Computed values

r2SCAN ΔSCF on r2SCAN+rVV10 geometries predicts that a C atom (in C8H20HfN2; bonded to 2 H, N and C; one of 4 alike) of the adsorbed product of the step O-H* + O-Hf(NEt2)3* → (O)2Hf(NEt2)2* + HNEt2 (earlier: Hf(NEt2)4 binds at O-H and loses NEt2 as HNEt2) on (-111)-oriented monoclinic HfO2 after surface hydroxylation (2.3 × 10¹⁴ terminal and 2.3 × 10¹⁴ bridging OH groups/cm²) (surface coverage 0.76 nm⁻²) (remark: its lab check passed, but had no case like this; the product may have lower forms) has an E_B(C 1s) (adsorbate-free surface E_vac = 0, calibrated to one experimental line) of 290.11 eV.

r2SCAN with a full core hole gives an O atom (neighbours Zn at 1.93 Å (which has 4 O), In at 2.18 Å (5 O), In at 2.21 Å (6 O), In at 2.30 Å (5 O)) in amorphous InZnO_x (In/Zn = 1/1) (quenched sample no. 1, free of defects, convolved with a 1 eV broadening function, energies calibrated on the observed peak of ZnO) (remark: such values missed their lab check; a learned potential made the glass) an O K-edge onset energy (σ = 0.25 Mb) of 531.77 eV, an O K-edge XAS intensity-weighted average energy (IWAE, 528–548 eV) of 538.20 eV, a photon energy of the 1st of 4 absorption maxima at the oxygen K edge of 533.2 eV, an O K-edge XAS peak position (peak 2 of 4) of 535.6 eV, an O K-edge absorption peak energy (3rd of 4 peaks) of 538.0 eV and a position of the 4th of 4 absorption peaks at the O K edge of 541.5 eV.